DFT results

PET-MAD-S 1.6 (machine-learned potential) predicts that wurtzite silicon carbide has an energy relative to zinc blende of 11.98 meV atom⁻¹.